* La₂PtAlSn₂ [Imm2], +0.8% biaxial strain in the (001) plane: GGA-PBE V/N 27 Å3/atom